r2SCAN with half a core hole gives an O atom (neighbours Ga at 1.82 Å (which has 4 O), In at 2.10 Å (5 O), In at 2.45 Å (6 O)) in amorphous phase of InGaZnO₄ (270 K/ps quench) (defect-free melt-quenched model 4, after rearrangement to a lower-energy configuration, 1 eV broadening, energies calibrated against the measured peak of ZnO) (remark: not checked against measurements; a learned potential made the glass) a maximum cross-section σ_max of the 1st of 3 O K-edge absorption peaks of 0.79 Mb, a peak absorption cross section at the oxygen K edge (2nd peak out of 3) of 1.04 Mb and an O K-edge XANES intensity at the top of peak 3 of 3 (as a cross section) of 0.42 Mb.
r2SCAN with half a core hole predicts that an O atom (neighbours Zn at 2.01 Å (which has 4 O), Zn at 2.03 Å (4 O), In at 2.14 Å (5 O), In at 2.31 Å (4 O); 2.43 Å from the defect) at an O vacancy (charge 0; the missing O was bonded to 3 In and 1 Ga; nearest metals Ga at 1.6 Å, In at 1.9 Å, In at 2.4 Å, In at 2.4 Å and Ga at 3.5 Å) in amorphous phase of In-Ga-Zn-O with 2:1:2 cation stoichiometry (broadened by 1 eV, energy scale aligned to the experimental peak of ZnO) (remark: not checked against measurements; a learned potential made the glass) has a maximum cross-section σ_max of the 1st of 4 O K-edge absorption peaks of 0.90 Mb, a peak absorption cross section at the oxygen K edge (2nd peak out of 4) of 1.01 Mb, an O K-edge XANES intensity at the top of peak 3 of 4 (as a cross section) of 0.96 Mb and a cross section at the 4th of 4 maxima in the O K-edge XANES of 0.70 Mb.